First-principles data

Task: estimate the PBEsol result for ZrSnTe4 (P-4m2).
Answer: formation energy -0.33 eV/atom

Task: estimate the PBE result for thallium bromide (Pm-3m) (on the lattice of TlCl).
Answer: hole mass (harmonic mean over directions) 0.311 m_e
In experiments on unstrained TlBr (cubic, Pm-3m), the hole mass is 0.7 m_e (polaron).

Q: What does r2SCAN give for Ba5Ni2CrO10 (I4/mmm)?
A: The largest spin moment on one atom is 2.490 μB.

Q: What does PBEsol give for InBNSb (R3m)?
A: The density of states within about 0.2 eV of the Fermi level is 0.127 states/eV per atom, the shear modulus (Hill average) is 46.81 GPa, the Young's modulus (Hill average) is 120.8 GPa, the elastic constant C11 is 176.6 GPa, the elastic constant C12 is 65.75 GPa and the elastic constant C13 is 41.17 GPa.

Task: estimate the PBEsol result for WSeO6 (P6/mmm) (remark: doubtful: it includes the strain energy of another functional's geometry).
Answer: formation energy -1.11 eV/atom

Q: What does MS2 give for a two-dimensional structure of ordered Sn0.5Ge0.5S2 (+2% uniaxial strain in its plane, at right angles to a shortest lattice vector)?
A: The electron affinity is 5.62 eV.

Q: What does optB86b-vdW give for PbVO3 (P4mm) (spins alternating (100) planes)?
A: The net magnetic moment is 0.00 μB/atom.

Q: What does PBE give for Cd2ZnSeTe2 (Imm2) (+1% biaxial strain in the (100) plane)?
A: The hole mass (harmonic mean over directions) is 0.116 m_e, the energy relative to the unstrained cell is 1.394 meV/atom and the mean in-plane stress, positive in tension is 0.711 GPa.